{"compound": "GeSi2N4", "space_group": "P21/m", "system": "+1.6% biaxial strain in the (001) plane", "method": "PET-OMAD-S+D3(BJ) (machine-learned potential)", "strain energy per atom [meV atom⁻¹]": 6.795, "average in-plane stress (σ_xx + σ_yy)/2 (tensile > 0) [GPa]": 6.128}